Calculated properties

Q: What does DFT-r2SCAN give for a Zn atom (with a share of the trapped electrons; neighbours O at 1.85 and 2.05 Å; nearest metal In at 2.53 Å; 2.18 Å from the defect) at an O vacancy (charge 0; the missing O was bonded to 1 In and 2 Zn; nearest metals In at 2.0 Å, Zn at 2.2 Å, Zn at 2.6 Å, Ga at 3.1 Å and Ga at 3.3 Å) in low-density a-InGaZnO4 model with ρ = 4.75 g·cm⁻³ (remark: such values missed their lab check; a learned potential made the glass; includes a lasting rearrangement of the glass; the sign means little, as η is near 1)?
A: The ⁶⁷Zn quadrupole coupling constant (C_Q) is 46.3 MHz and the electric-field-gradient (EFG) asymmetry η is 0.86.